DFT results

Task: estimate the LDA result for In3AlP2SbAs (Cm) (remark: doubtful: the gap is so narrow that the bands may be inverted).
Answer: effective mass of electrons 0.05 m0

Task: estimate the GGA-PBEsol result for CaPbBi2As2O12 (C2).
Answer: effective mass of electrons 0.70 m0

Q: What does GGA-PBEsol give for orthorhombic CaAg₂SiS₄ (#23)?
A: The effective mass of electrons is 0.27 m0.

Task: estimate the rVV10 result for an ultrathin sheet of rhombohedral CdAt₂ (#166) (number of layers: 2).
Answer: effective mass of electrons 0.15 m0

Q: What does GGA-PBEsol give for monoclinic ZnCdSb₂Te₄Cl₂ (#12)?
A: The effective mass of electrons is 0.17 m0.

Q: What does r²SCAN give for tetragonal ZnIn₂Se₄ (#111)?
A: The effective mass of electrons is 0.14 m0.

Task: estimate the r²SCAN result for monoclinic MgSnP₂O₈ (#12).
Answer: effective mass of electrons 0.57 m0

Task: estimate the r2SCAN+D3(BJ) result for trigonal Ga₂TeSe (#156).
Answer: effective mass of electrons 0.14 m0

Q: What does r²SCAN give for monoclinic Ba₄Cu₈Te₅Se₃ (#6)?
A: The effective mass of electrons is 0.49 m0.

Q: What does r²SCAN give for orthorhombic SnGe₂Se₂Te (#36)?
A: The effective mass of electrons is 0.30 m0.

Task: estimate the LDA result for monoclinic Ga₂TeS₄ (#12).
Answer: effective mass of electrons 0.36 m0

Q: What does PBEsol+U give for triclinic Fe₂Si₃Ge₅As₃P₅ (#1)?
A: The effective mass of electrons is 0.54 m0.

Q: What does GGA-PBEsol give for Ca2ZnNAs (P21/m)?
A: The effective mass of electrons is 0.68 m0.

Task: estimate the LDA result for an ultrathin sheet of rhombohedral ZnTe (#166) (number of layers: 3).
Answer: effective mass of electrons 0.10 m0

Task: estimate the HSE06 result for rhombohedral NaSrPb₃B₃N₆ (#166).
Answer: effective mass of electrons 0.35 m0

Q: What does GGA-PBEsol give for Mg2GeO4 (P-3m1)?
A: The effective mass of electrons is 0.37 m0.